Calculated properties

Compound; Symmetry; System; Method; HSE06 migration barrier of interstitial Cu along the lowest-energy path [eV]
reidite (ZrSiO4); -; ion: Cu, by: interstitial, directions: 1; a search for hops corrected in HSE06 (with a learned potential, which alone relaxed some or all structures); 0.77
zinc aluminum oxide Zn5Al18O32; R3m; -; HSE06 (on a learned potential's structures, which DFT didn't relax again where its forces were small, with any size correction from that potential's own relaxations, and in HSE06's lattice); 2.68